Simulation summary

With DFT-r2SCAN, we obtain for BaMg<sub>2</sub>Si<sub>2</sub>O<sub>7</sub> (C2/c, monoclinic) (biaxial ε<sub>∥</sub> = +4.5%, (001) plane) (remark: without LO-TO splitting) a highest phonon wavenumber at q = 0 (without LO–TO splitting) of 1055 cm-1.
With DFT-PBEsol, we obtain for Ag<sub>2</sub>Ge<sub>3</sub> (P6<sub>3</sub>/mmc, hexagonal) (remark: without LO-TO splitting) a highest phonon wavenumber at q = 0 (without LO–TO splitting) of 184 cm-1.
Calculations on BaLuTe<sub>2</sub>F (P4/mmm, tetragonal) with PET-MAD-S 1.6 (machine-learned potential) (remark: without LO-TO splitting) yield a highest phonon wavenumber at q = 0 (without LO–TO splitting) of 346 cm-1.
Calculations on C<sub>10</sub>H<sub>16</sub>N<sub>4</sub>O<sub>4</sub> (P2<sub>1</sub>/c, monoclinic) (at 3 gigapascals) with r2SCAN+D3(BJ) (remark: without LO-TO splitting) yield a highest phonon wavenumber at q = 0 (without LO–TO splitting) of 3263 cm-1.
Calculations on TiWPt<sub>2</sub>Si<sub>2</sub> (P2<sub>1</sub>/m, monoclinic) with PET-OMat-S (machine-learned potential) (remark: without LO-TO splitting) yield a highest phonon wavenumber at q = 0 (without LO–TO splitting) of 433 cm-1.
With PET-OMat-S (machine-learned potential), we obtain for Hg<sub>4</sub>ZnTe<sub>5</sub> (R-3m, rhombohedral) (remark: without LO-TO splitting) a highest phonon wavenumber at q = 0 (without LO–TO splitting) of 97 cm-1.
Calculations on LaCoIn<sub>6</sub> (P4/mmm, tetragonal) with HSE03 (remark: without LO-TO splitting) yield a highest phonon wavenumber at q = 0 (without LO–TO splitting) of 194 cm-1.
With PET-OMat-S (machine-learned potential), we obtain for MgMn6Se5Te2 (R3m) (remark: without LO-TO splitting) a highest phonon wavenumber at q = 0 (without LO–TO splitting) of 300 cm-1.
Calculations on In4AlAs4Sb (Imm2) with SevenNet-l3i5 (machine-learned potential) (remark: without LO-TO splitting) yield a highest phonon wavenumber at q = 0 (without LO–TO splitting) of 310 cm-1.
With DFT-PBEsol, we obtain for BaGa<sub>2</sub>HfO<sub>6</sub> (R-3, rhombohedral) (remark: without LO-TO splitting) a highest phonon wavenumber at q = 0 (without LO–TO splitting) of 631 cm-1.
With MACE-MPA-0 (machine-learned potential), we obtain for BaPbZr<sub>2</sub>O<sub>6</sub> (Amm2, orthorhombic) (remark: without LO-TO splitting) a highest phonon wavenumber at q = 0 (without LO–TO splitting) of 701 cm-1.
With DFT-PBEsol, we obtain for KHS (Pmc2<sub>1</sub>, orthorhombic) (remark: without LO-TO splitting) a highest phonon wavenumber at q = 0 (without LO–TO splitting) of 2584 cm-1.
Calculations on Lu<sub>2</sub>SiSe (R-3m, rhombohedral) with DFT-HSE06 (remark: without LO-TO splitting) yield a highest phonon wavenumber at q = 0 (without LO–TO splitting) of 315 cm-1.
With SOGGA, we obtain for SrGeF<sub>6</sub> (R-3m, rhombohedral) (remark: without LO-TO splitting) a highest phonon wavenumber at q = 0 (without LO–TO splitting) of 615 cm-1.
Calculations on Cd<sub>6</sub>TiO<sub>8</sub> (Fm-3m, cubic) with SevenNet-0 (machine-learned potential) (remark: without LO-TO splitting) yield a highest phonon wavenumber at q = 0 (without LO–TO splitting) of 533 cm-1.
With DFT-r2SCAN, we obtain for CdCr2VO6 (R3) (remark: without LO-TO splitting) a highest phonon wavenumber at q = 0 (without LO–TO splitting) of 644 cm-1.
With PET-OMat-S (machine-learned potential), we obtain for Cd<sub>3</sub>HgZn<sub>4</sub>Se<sub>8</sub> (R3m, rhombohedral) (remark: without LO-TO splitting) a highest phonon wavenumber at q = 0 (without LO–TO splitting) of 219 cm-1.
Calculations on TaO<sub>2</sub> (I4<sub>1</sub>/a, tetragonal) (sheared by +4.5% between the [110] and [001] axes) with MACE-MPA-0 (machine-learned potential) (remark: without LO-TO splitting) yield a highest phonon wavenumber at q = 0 (without LO–TO splitting) of 671 cm-1.
With SevenNet-0 (machine-learned potential), we obtain for BaHgPb (P6<sub>3</sub>/mmc, hexagonal) (remark: without LO-TO splitting) a highest phonon wavenumber at q = 0 (without LO–TO splitting) of 97 cm-1.
Calculations on BaIn<sub>4</sub>GeSi<sub>2</sub> (P4/mmm, tetragonal) with SevenNet-0 (machine-learned potential) (remark: without LO-TO splitting) yield a highest phonon wavenumber at q = 0 (without LO–TO splitting) of 318 cm-1.
Calculations on Hg2CdSTe2 (I-4m2) with DFT-r2SCAN (remark: without LO-TO splitting) yield a highest phonon wavenumber at q = 0 (without LO–TO splitting) of 214 cm-1.
Calculations on HfCo<sub>4</sub>Ge<sub>3</sub> (I4/mmm, tetragonal) with PET-OMat-S (machine-learned potential) (remark: without LO-TO splitting) yield a highest phonon wavenumber at q = 0 (without LO–TO splitting) of 257 cm-1.
With HSE06+D3(BJ), we obtain for C8H18N2O4 (C2/m) (at 4.5 GPa) (remark: without LO-TO splitting) a highest phonon wavenumber at q = 0 (without LO–TO splitting) of 3220 cm-1.
With DFT-HSE06, we obtain for HfNi<sub>3</sub> (Pmmn, orthorhombic) (remark: without LO-TO splitting) a highest phonon wavenumber at q = 0 (without LO–TO splitting) of 260 cm-1.
Calculations on Zn<sub>2</sub>Ge<sub>3</sub> (C2/m, monoclinic) with PET-OMat-S (machine-learned potential) (remark: without LO-TO splitting) yield a highest phonon wavenumber at q = 0 (without LO–TO splitting) of 168 cm-1.
Calculations on Zn<sub>2</sub>PtSn (Cmc2<sub>1</sub>, orthorhombic) with MACE-MPA-0 (machine-learned potential) (remark: without LO-TO splitting) yield a highest phonon wavenumber at q = 0 (without LO–TO splitting) of 176 cm-1.
Calculations on InGaCdO<sub>4</sub> (R3m, rhombohedral) with DFT-PBEsol (remark: without LO-TO splitting) yield a highest phonon wavenumber at q = 0 (without LO–TO splitting) of 602 cm-1.
With PET-OMat-S (machine-learned potential), we obtain for TaAuCu (P4/nmm, tetragonal) (remark: without LO-TO splitting) a highest phonon wavenumber at q = 0 (without LO–TO splitting) of 205 cm-1.
Calculations on Zr4MoGe3 (I4/mcm) with PET-MAD-S 1.6 (machine-learned potential) (remark: without LO-TO splitting) yield a highest phonon wavenumber at q = 0 (without LO–TO splitting) of 267 cm-1.
With MACE-MPA-0 (machine-learned potential), we obtain for TaCu<sub>5</sub> (P-62m, hexagonal) (remark: without LO-TO splitting) a highest phonon wavenumber at q = 0 (without LO–TO splitting) of 210 cm-1.
With rVV10, we obtain for Na<sub>2</sub>H<sub>11</sub>PO<sub>8</sub> (Pmn2<sub>1</sub>, orthorhombic) (+1.5% axial strain in the [100] direction) (remark: without LO-TO splitting) a highest phonon wavenumber at q = 0 (without LO–TO splitting) of 3441 cm-1.
With rVV10, we obtain for C<sub>3</sub>H<sub>3</sub>BrN<sub>2</sub>Se<sub>3</sub> (P2<sub>1</sub>/m, monoclinic) (remark: without LO-TO splitting) a highest phonon wavenumber at q = 0 (without LO–TO splitting) of 3068 cm-1.